formula & case & method & remark & log10 of the rate constant of the reaction from the adsorbed state in s⁻¹ (250 °C) \\
\hline
non-crystalline HfO$_2$ with 6.7 surface OH groups per square nanometer & reaction O-[C6H11]* + Ru(EtCp)2 → O-Ru(EtCp)* + [C6H11]EtCp (Ru(EtCp)2 = bis(ethylcyclopentadienyl)ruthenium) at a full inhibitor layer of 3-hexyne (bound by hexyne + H* → C6H11*; 2.5 per nm²), surface cell area 1.19 nm², p = 10 Pa & transition-state theory on rev-vdW-DF2//r²SCAN+rVV10 & not checked against measurements; an unconfirmed saddle; one patch of a glass that a learned potential made; with estimated vibrations & -22.4 \\